Q: What does MACE-MPA-0+D3(BJ) (machine-learned potential) give for trigonal Ga2Al3ScN6 in P3m1, No. 156 (remark: without LO-TO splitting)?
A: The highest zone-center phonon is 780 cm⁻¹.

Task: estimate the MACE-MPA-0 (machine-learned potential) result for D022 Ni3Mo in I4/mmm, No. 139 (remark: without LO-TO splitting).
Answer: highest zone-center phonon 237 cm⁻¹

Task: estimate the HSE result for cubic Mo4ZrTi in F-43m, No. 216 (remark: without LO-TO splitting).
Answer: highest zone-center phonon 346 cm⁻¹

Q: What does GGA-PBEsol give for PNbO4 in Cmcm (remark: without LO-TO splitting)?
A: The highest zone-center phonon is 1011 cm⁻¹.

Task: estimate the Stillinger-Weber (force field) result for Hg2Zn3S4Se in R3m (remark: without LO-TO splitting).
Answer: highest zone-center phonon 453 cm⁻¹

Task: estimate the PET-OMat-S (machine-learned potential) result for orthorhombic Al2ScB2N5 in Imm2, No. 44 (at the lattice parameters of GaAl2B2N5) (remark: without LO-TO splitting).
Answer: highest zone-center phonon 959 cm⁻¹

Task: estimate the r²SCAN result for trigonal IrTlTe2 in P-3m1, No. 164 (remark: without LO-TO splitting).
Answer: highest zone-center phonon 177 cm⁻¹

Task: estimate the GGA-PBEsol result for cubic LuBa2PO6 in Fm-3m, No. 225 (biaxially strained by +1.6% in the (001) plane) (remark: without LO-TO splitting).
Answer: highest zone-center phonon 735 cm⁻¹